Hf3VN4 (Pm-3m) | hybrid DFT (HSE06) (remark: not the ground state) | highest spin magnetic moment among all atomic sites: 2.032 μ_B
cubic VFeSb, on the lattice of NbFeSb | DFT (LDA) | highest spin magnetic moment among all atomic sites: 0.000 μ_B
Cr3Si-type V$_{3}$Co, on the lattice of V3Ir | DFT (r2SCAN) | highest spin magnetic moment among all atomic sites: 0.749 μ_B
VAlN$_{2}$ (P$\bar{4}$m2, No. 115) | DFT-PBEsol (remark: doubtful) | highest spin magnetic moment among all atomic sites: 1.054 μ_B